DFT results

rhombohedral RuFe3Si4 (R3), -1% biaxial strain in the (0001) plane / PBEsol (remark: without LO-TO splitting) / top optical phonon: 479 cm-1
rhombohedral SnVN2 (R-3m) / PET-OMat-S (machine-learned potential) (remark: without LO-TO splitting) / top optical phonon: 533 cm-1
cubic Zn6WO8 (Fm-3m) / LDA (remark: without LO-TO splitting) / top optical phonon: 601 cm-1
B2PN, 2D sheet / AM05 (remark: without LO-TO splitting) / top optical phonon: 1273 cm-1
tetragonal La2PbSnS6 (I4/m) / MACE-MPA-0 (machine-learned potential) (remark: without LO-TO splitting) / top optical phonon: 350 cm-1
trigonal Mg3ZrSn2O9 (P-3m1) / PBE (remark: without LO-TO splitting) / top optical phonon: 889 cm-1
CaPd2P2 (I4/mmm), +2% biaxial strain in the (001) plane / PBEsol (remark: without LO-TO splitting) / top optical phonon: 439 cm-1
trigonal CdZnO2 (P3m1), at 10 GPa / PBEsol (remark: without LO-TO splitting) / top optical phonon: 604 cm-1